According to r2SCAN, the (112) facet of tetragonal Ba1 Fe1 La2 S5 in I4/mcm (half a plane of Fe2S2 termination above S, from the bulk band edges) has an electron affinity of 4.24 eV.
According to r²SCAN with HSE06 band edges, Ta vacancy in LiTaO2 in P63/mmc has a unpaired electrons (charge +1) of 0.00, a unpaired electrons (charge 0) of 1 and a unpaired electrons (charge -1) of 2.
At the r2SCAN level, a lithium–cadmium defect pair (Li_Ga–Cd_Ga) in wurtzite gallium nitride in P63mc shows a binding energy (positive if they attract) (Cd_Ga(-1) + Li_Ga(-1) → Cd_Ga–Li_Ga(-2)) of -0.12 eV and a binding energy (positive if they attract) (Cd_Ga(-1) + Li_Ga(-2) → Cd_Ga–Li_Ga(-3)) of -0.94 eV.
According to r²SCAN+rVV10, the (010) surface of KSrPS4 in Pnma (ending in half a plane of S over KSrPS2) has an outer atoms move out from slab middle (S) of -0.09 Å.
At the r²SCAN+U level, the (100) facet of olivine cobalt orthosilicate (Co termination above 2 O) shows a moment within spheres of topmost atoms (Co) of 2.40 μB.
At the r2SCAN level, the (100) facet of monoclinic Cu2 Se2 Si1 Te2 Zn1 in C2 (half a plane of Cu termination above Te, from the bulk band edges) shows an ionization energy of 4.55 eV.
At the r2SCAN level, yttrium-vacancy-assisted migration of yttrium-site aluminum in bixbyite yttrium oxide (q=-3) shows a migration barrier (in all three dimensions) of 2.20 eV and a top of the highest hop in which the guest moves of 1.79 eV.
At the r²SCAN with HSE06 band edges level, a vacant nitrogen site in alpha-strontium cyanamide (Wyck. 4c, x/a = 0.42, y/b = 0.25, z/c = 0.32) shows a transition level above valence band (+1/0) of 3.58 eV, a transition level below conduction band (+1/0) of 1.26 eV, a transition level above valence band (0/-1) of 4.45 eV and a transition level below conduction band (0/-1) of 0.38 eV.
At the r²SCAN with HSE06 band edges level, a vacant oxygen site in triclinic HfTiO4 (hafnium titanate) in P-1 (Wyckoff site 2i, x = 0.29, y = 0.04, z = 0.38) (remark: further charges may be stable) shows a zero phonon line (hole capture at charge +1) of 3.43 eV, a relaxation energy (hole capture at charge +1) of 1.03 eV, a mean phonon energy (hole capture at charge +1) of 60 meV, a lower bound on the Huang Rhys factor (hole capture at charge +1) of 17.3, a classical barrier to nonradiative capture (hole capture at charge +1) of 1.39 eV and an emission peak if radiative (hole capture at charge +1) of 2.40 eV.
At the r²SCAN+rVV10 level, the (100) surface of ZrSe3 in P21/m (ending in Se over Se and Zr) shows a surface energy of 0.39 J/m².
According to HSE06, monoclinic Rb1 S3 Tl1 Zr1 in P21/m has a computed layer band gap of 2.42 eV.
According to HSE06, the (01-12) facet of rhombohedral Mn2 O8 Sr3 in R-3m (O termination above Sr, O and Mn, from the bulk band edges) has an electron affinity of 2.64 eV.
According to r²SCAN+U, the (001) facet of monoclinic Ca2 O6 Sc1 W1 in P21/c (Ca2O2 termination above 2 O and, on the other side, 2 O termination above ScW) has a mean surface energy of 1.31 J/m², a filled surface states above valence top of 0.18 eV and a mean tensile surface stress averaged over directions of -0.3 N/m.
At the r2SCAN level, the (10-11) facet of hexagonal As1 B1 O3 Sr3 in P63/mmc (half a plane of As termination above Sr) shows a computed gap at face of 0.62 eV.
At the r2SCAN level, the (0001) facet of hexagonal Ga1 Ge1 Li1 in P63mc (Li termination above Ge) shows a work function of 3.14 eV.
At the r²SCAN+rVV10 level, the (001) surface of LaPdSb2 in P4/nmm (ending in La over Sb) shows a work function of 2.61 eV.
At the HSE06 level, B on Si's site next to N on C's site in 4H-SiC in P63mc (remark: shallow levels aren't counted) shows an only stable charge of 0 e.
At the r²SCAN with HSE06 band edges level, the hydrogen interstitial in M-LiTa3O8 shows a unpaired electrons (charge +1) of 0.00, a unpaired electrons (charge 0) of 1 and a unpaired electrons (charge -1) of 0.00.
At the r2SCAN level, a neutral Cu vacancy in Ba4CaCu2O6(CO3) in Amm2 (site 2b at 0.5 0 0.27, Cu-rich) (remark: Its Cu is formally divalent, but has no moment here. Opposed spins weren't tried, and may lie lower and have a far wider gap, so this state and its values may be false) shows a unrelaxed formation energy of 2.54 eV.
According to r2SCAN, the (110) facet of inverse perovskite Tb3InN (half a plane of Tb termination above TbInN) has a work function of 2.64 eV.
According to r2SCAN, the (100) surface of LiZn(SO4)F in Pnma (ending in O over ZnSO2) has an outer atoms move out from slab middle (O) of -0.02 Å.
At the r²SCAN with HSE06 band edges level, Sr on Ag's site in Ag2GaAlS4 in I-4 (site 2c at 0 0.5 0.25) shows a transition level above valence band (+1/0) of 2.66 eV and a transition level below conduction band (+1/0) of 0.05 eV.
At the HSE06 level, the (10-1) facet of monoclinic Na3AlH6 (sodium aluminum hexahydride) in P21/c (H termination above H, H and Na3Al, from the bulk band edges) shows an electron affinity of 1.74 eV.
At the r2SCAN level, the (100) facet of orthorhombic Cu1 Ge6 Ho2 in Amm2 (Ho2Ge2 termination above CuGe4) shows a work function of 3.78 eV.